Calculated properties

formula; space group; system; functional; remark; formation energy [eV per atom]; measured
tetragonal Ti2Ag5; I4/mmm, #139; -; r2SCAN meta-GGA; -; 0.0; -
monoclinic ordered InP0.5Sb0.5; Cm, #8; -; r2SCAN+SOC; doubtful: it includes the strain energy of another functional's geometry; -0.3; -
orthorhombic CdHg2SSe2; Cmc21, #36; -; vdW-DF2; doubtful: it includes the strain energy of another functional's geometry; -0.2; -
monoclinic InSbTe3; P2/m, #10; -; PET-MAD-S 1.6 (machine-learned potential); doubtful: it includes the strain energy of another functional's geometry; -0.3; -
Ga2InB3AsSb5; Pmm2; -; GGA-PBEsol; -; 0.3; -
monoclinic ordered SrPb2Te0.5Se2.5; C2, #5; -; mBEEF; doubtful: it includes the strain energy of another functional's geometry; -1.1; -
monoclinic V2WSi3Ge3; C2, #5; -; vdW-DF3-opt1; doubtful: it includes the strain energy of another functional's geometry; -0.2; -
tetragonal TiIn3; I4/mmm, #139; -; r2SCAN-L; doubtful: it includes the strain energy of another functional's geometry; -0.1; -
tetragonal K2MoOF5; I4mm, #107; -; GGA-PBEsol; -; -2.6; -
triclinic ordered Sn0.5Si0.25Ge0.25SSe; P1, #1; -; MACE-MPA-0+D3(BJ) (machine-learned potential); -; -0.4; -
WSnS4; Pmmn; -; vdW-DF3-opt1; doubtful: it includes the strain energy of another functional's geometry; -0.5; -
tetragonal ordered Cd0.8Zn0.2Te; I-4, #82; -; GGA-PBEsol; -; -0.4; -
orthorhombic V6CrOs5; Immm, #71; -; PET-OMat-S (machine-learned potential); -; -0.3; -
cubic VPd3; Pm-3m, #221; -; r2SCAN+rVV10; -; -0.3; -
orthorhombic ordered Sc0.75In0.25N; Pmmn, #59; -; r2SCAN meta-GGA; -; -1.6; -
orthorhombic ordered Hg0.4Zn0.6S; Imm2, #44; -; r2SCAN meta-GGA; -; -0.7; -
CoPt; I41/amd; -; MS-PBEl; doubtful: it includes the strain energy of another functional's geometry; -0.1; CoPt (P4/mmm): formation enthalpy -26.8 kJ/mol (ordered)
rhombohedral Na2PtI6; R-3, #148; freestanding sheet, 1 layer thick; optB86b-vdW; doubtful: it includes the strain energy of another functional's geometry; -0.9; -
hexagonal W2MoCrC4; P-62m, #189; -; vdW-DF2; doubtful: it includes the strain energy of another functional's geometry; 0.1; -
tetragonal Zr3Pd4As4; I-42m, #121; -; AM05; doubtful: it includes the strain energy of another functional's geometry; -0.7; -
tetragonal BaCoRhGe2; I-4m2, #119; -; GGA-PBEsol; -; -0.6; -
Pt5Cu4; I4/mmm; -; GGA-PBEsol; -; -0.1; -
Ti3Ta4NbC4; P3m1; -; r2SCAN meta-GGA; -; -0.7; -
tetragonal HfTiMoNi; P4mm, #99; -; rev-vdW-DF2; doubtful: it includes the strain energy of another functional's geometry; -0.3; -